Si(100)-(2×1), with one H on each dimer atom, after adding 5.1 HCl per nm², one impact of a neutral 25 eV Ar atom, incident along the normal, aimed at a point 0.1 Å from the highest Si atom, on a line that passes 1.65 Å from Cl 1.1 Å above the top and 0.10 Å from Si at the top, slab at 0 K, depths below the host's highest atom, negative above it; r2SCAN molecular dynamics (remark: one trajectory, not a mean); depth of the projectile (at 1.2 fs) -4.34 Å; depth of the projectile (at 7.1 fs) -3.69 Å; depth of the projectile (at 13 fs) -3.05 Å; depth of the projectile (at 19 fs) -2.42 Å; depth of the projectile (at 26.9 fs) -1.74 Å; depth of the projectile (at 31.5 fs) -1.48 Å